compound, space group, system, functional, remark, result, experimental value
VFeAs2, "Pmc2_1, orthorhombic", H interstitial, r2SCAN, -, binding energy of one added H atom -0.86 eV; volume that one added H atom takes up 0.3 Å³; change of the cell's net moment with one H atom added 0.10 μB; net moment lost on adding one H atom -0.10 μB, -
La2ScGaO6, P21/c, -, r2SCAN, -, electronic permittivity by r2SCAN 4.63, -
monoclinic NbTe2, C2/m, -, vdW-DF3-opt2, -, density 7.40 g/cm³; energy above competing phases -51 meV/atom; states at Fermi level 0.40 per eV per atom, density 7.6 g/cm³
AgMg2GaTe4, "I-42m, tetragonal", -, the Wannier-Mott model (on r²SCAN's masses and permittivity), by the Wannier-Mott model, computed binding energy of the exciton that the optical gap counts 0.04 eV, -
LaZrTa3O11, "C2, monoclinic", -, G0W0@r²SCAN (with r²SCAN's spin-orbit coupling added), -, computed least direct gap by G0W0 with spin-orbit coupling 5.41 eV; computed excess of the least direct gap over the band gap by G0W0 with spin-orbit coupling 0.13 eV, -
Dy2Rh3Si5, "C2/c, monoclinic", -, r2SCAN, -, volume 16.2 Å³/atom, -
BaCd15O16, Im-3m, -, HSE06, -, density 8.00 g/cm³; energy above competing phases 30 meV/atom, -
Rb3Bi2I6Br3, "P-3m1, trigonal", (10-12) slab, r²SCAN+rVV10, -, surface energy 0.16 J/m2, -
Pt4BeZn3, "P4/mmm, tetragonal", -, r2SCAN, -, density 15.20 g/cm³; energy above competing phases 3 meV/atom; cohesive energy 4.53 eV/atom; states at Fermi level 0.20 per eV per atom, -
Sc4Ni2In5, "Pbam, orthorhombic", -, r2SCAN, -, magnetic moment 0.00 μB/atom, -
Nb2IrAl3, "P6_3/mmc, hexagonal", -, r2SCAN, -, formation energy -0.70 eV/atom, -
RbC4O3N2H4Cl, "P2_1/c, monoclinic", -, r2SCAN, -, density 2.13 g/cm³; energy above competing phases 83 meV/atom; cohesive energy 4.80 eV/atom, -
Hf5MnZn4, "P4/mmm, tetragonal", -, r2SCAN, -, shear modulus 64 GPa; Young's modulus 165 GPa, -
ordered Mg0.875Cd0.125, "P-6m2, hexagonal", -, r2SCAN, -, shear modulus 24 GPa; Young's modulus 61 GPa, -
SrRu2Ge2B, "P4/mmm, tetragonal", (001) slab, r2SCAN, -, work function 1.92 eV, -
Sr, "Pm-3m, cubic", no spin, r²SCAN+rVV10, -, density 2.55 g/cm³; cohesive energy 1.90 eV/atom; states at Fermi level 1.50 per eV per atom, "Sr (fcc, Fm-3m): density 2.58 g/cm³ (293 K), cohesive energy 1.7 eV per atom"